DFT results

[DFT-HSE06] In2 Ir2 Sr1 (I4/mmm), (100)-oriented surface, film 4.5 angstroms in thickness (remark: doubtful): density of states N(E) averaged over approximately EF ± 0.2 eV = 0.473 states/eV per atom
[DFT-r2SCAN] C1 Nb1 Ti1 (R3m), (11-20)-oriented surface, film 7.7 angstroms in thickness: density of states N(E) averaged over approximately EF ± 0.2 eV = 0.818 states/eV per atom